formula & system & method & remark & result \\
\hline
cyclo[CCH(O)CHCHCHCH]* + O* → cyclo[CCCH(O)CHCHCH]* + OH* on Ru(10$\bar{1}$1) & - & harmonic transition-state theory on optB88-vdW//rev-vdW-DF2 & the same calculation in rev-vdW-DF2 missed its lab check on barriers & log10 of the forward rate constant in s⁻¹ at 200 °C, per site at unit coverages -2.9; log10 of the forward rate constant in s⁻¹ at 300 °C, per site at unit coverages -0.1; log10 of the forward rate constant in s⁻¹ at 400 °C, per site at unit coverages 1.8; common logarithm of the rate constant of the back reaction in s⁻¹ per site, at 300 °C and unit coverages 4.4 \\
the reaction PO* → O* + P* on Mo(110) & - & harmonic transition-state theory on optB88-vdW//rev-vdW-DF2 & the same calculation in rev-vdW-DF2 missed its lab check on barriers & log10(k$_{f}$/s⁻¹) at 200 °C 11.9; log10(k$_{f}$/s⁻¹) at 300 °C 12.1; log10(k$_{f}$/s⁻¹) at 400 °C 12.2; common logarithm of the rate constant of the back reaction in s⁻¹ per site, at 300 °C and unit coverages -3.4 \\
reaction TiBr4* + Si* → TiBr3* + SiBr* on Si-terminated C49-TiSi2(021) (axes a < c < b) & - & harmonic transition-state theory on optB88-vdW//rev-vdW-DF2 & the same calculation in rev-vdW-DF2 missed its lab check on barriers; the path may rise further; only an estimate, as no saddle converged & log10 of the forward rate constant in s⁻¹ at 200 °C, per site at unit coverages 9.2; log10 of the forward rate constant in s⁻¹ at 300 °C, per site at unit coverages 9.7; log10 of the forward rate constant in s⁻¹ at 400 °C, per site at unit coverages 10.0 \\
decomposition of surface-bound SiF$_{2}$ to surface-bound SiF and fluorine adatom on Ir(111) & - & harmonic transition-state theory on rev-vdW-DF2 & this method missed its lab check on barriers & log10(k$_{f}$/s⁻¹) at 200 °C -0.9; log10(k$_{f}$/s⁻¹) at 300 °C 1.5; log10(k$_{f}$/s⁻¹) at 400 °C 3.1; common logarithm of the rate constant of the back reaction in s⁻¹ per site, at 300 °C and unit coverages 11.8; log10 of the reaction probability per gas-surface collision at 300 °C 0.0 \\
the reaction Ti(CH3CH(CH3)O)3N* → Ti(CH3CH(CH3)O)2N* + CH3CH(CH3)O* on N/Ti-terminated TiN(100) & - & harmonic transition-state theory on r²SCAN+rVV10//rev-vdW-DF2 & the same calculation in rev-vdW-DF2 missed its lab check on barriers & log10(k$_{f}$/s⁻¹) at 200 °C 0.2; log10(k$_{f}$/s⁻¹) at 300 °C 2.4; log10(k$_{f}$/s⁻¹) at 400 °C 4.0; common logarithm of the rate constant of the back reaction in s⁻¹ per site, at 300 °C and unit coverages 8.1 \\
surface reaction SiH$_{2}$N(C(CH$_{3}$)(NCH(CH$_{3}$)$_{2}$))(CH(CH$_{3}$)$_{2}$)(ads) → SiHN(C(CH$_{3}$)(NCH(CH$_{3}$)$_{2}$))(CH(CH$_{3}$)$_{2}$)(ads) + H(ads) on NiSi$_{2}$(111) (Si termination) & - & harmonic transition-state theory on rev-vdW-DF2 & this method missed its lab check on barriers & log10(k$_{f}$/s⁻¹) at 200 °C 7.0; log10(k$_{f}$/s⁻¹) at 300 °C 8.1; log10(k$_{f}$/s⁻¹) at 400 °C 8.9; common logarithm of the rate constant of the back reaction in s⁻¹ per site, at 300 °C and unit coverages 8.1 \\
decomposition of surface-bound BF$_{3}$ to surface-bound BF$_{2}$ and fluorine adatom on Rh(111) & - & harmonic transition-state theory on RPBE//rev-vdW-DF2 & the reactant is unbound in this method, so this means little & log10(k$_{f}$/s⁻¹) at 200 °C -3.0; log10(k$_{f}$/s⁻¹) at 300 °C -0.5; log10(k$_{f}$/s⁻¹) at 400 °C 1.3 \\
the reaction Mo(NH)F6* + H* → Mo(NH)F5* + HF* on Mo/N-terminated β-Mo2N(001) & - & harmonic transition-state theory on r²SCAN+rVV10//rev-vdW-DF2 & the same calculation in rev-vdW-DF2 missed its lab check on barriers; may include the slab's own magnetism; only an estimate, as no saddle converged & log10 of the forward rate constant in s⁻¹ at 200 °C, per site at unit coverages -0.4; log10 of the forward rate constant in s⁻¹ at 300 °C, per site at unit coverages 2.1; log10 of the forward rate constant in s⁻¹ at 400 °C, per site at unit coverages 3.9; common logarithm of the rate constant of the back reaction in s⁻¹ per site, at 300 °C and unit coverages 2.9 \\
Al–ligand bond scission in Al(N(CH$_{3}$)$_{2}$)Cl* yielding AlCl* and N(CH$_{3}$)$_{2}$* on the Al/Ni-terminated (110) surface of NiAl & - & harmonic transition-state theory on r²SCAN+rVV10//rev-vdW-DF2 & the same calculation in rev-vdW-DF2 missed its lab check on barriers & log10(k$_{f}$/s⁻¹) at 200 °C 1.6; log10(k$_{f}$/s⁻¹) at 300 °C 3.6; log10(k$_{f}$/s⁻¹) at 400 °C 5.1; common logarithm of the rate constant of the back reaction in s⁻¹ per site, at 300 °C and unit coverages 11.4 \\
reaction HiPr-amd* → iPr-amd* + H* on Co/Si-terminated CoSi2(110) & HiPr-amd: N,N'-diisopropylacetamidine, iPr-amd: N,N'-diisopropylacetamidinate & harmonic transition-state theory on r²SCAN+rVV10//rev-vdW-DF2 & the same calculation in rev-vdW-DF2 missed its lab check on barriers & log10(k$_{f}$/s⁻¹) at 200 °C 6.3; log10(k$_{f}$/s⁻¹) at 300 °C 7.6; log10(k$_{f}$/s⁻¹) at 400 °C 8.5; common logarithm of the rate constant of the back reaction in s⁻¹ per site, at 300 °C and unit coverages 4.6; log10 of the reaction probability per gas-surface collision at 300 °C 0.0 \\
decomposition of surface-bound N$_{2}$H$_{4}$ to surface-bound NH$_{2}$NH and hydrogen adatom on Ni(111) & - & harmonic transition-state theory on rev-vdW-DF2 & this method missed its lab check on barriers & log10(k$_{f}$/s⁻¹) at 200 °C 6.0; log10(k$_{f}$/s⁻¹) at 300 °C 7.3; log10(k$_{f}$/s⁻¹) at 400 °C 8.2; common logarithm of the rate constant of the back reaction in s⁻¹ per site, at 300 °C and unit coverages 2.3; log10 of the reaction probability per gas-surface collision at 300 °C 0.0 \\
reaction Al(C$_{2}$H$_{5}$)$_{3}$Cl* + Rh(PF$_{3}$)$_{2}$* → Al(C$_{2}$H$_{5}$)$_{2}$Cl* + Rh(C$_{2}$H$_{5}$)(PF$_{3}$)$_{2}$* on the Al/Rh-terminated RhAl(110) surface & - & harmonic transition-state theory on rev-vdW-DF2 & this method missed its lab check on barriers; only an estimate, as no saddle converged; further bonds break past the saddle & log10 of the forward rate constant in s⁻¹ at 200 °C, per site at unit coverages 1.3; log10 of the forward rate constant in s⁻¹ at 300 °C, per site at unit coverages 3.2; log10 of the forward rate constant in s⁻¹ at 400 °C, per site at unit coverages 4.6; common logarithm of the rate constant of the back reaction in s⁻¹ per site, at 300 °C and unit coverages 0.5 \\